First-principles data

crystal  symmetry  method  average volume per atom [Å^3/atom]
CdSn3S3Te  #160  N12  31.5
YCuP2Se6  #163  rev-vdW-DF2  24.4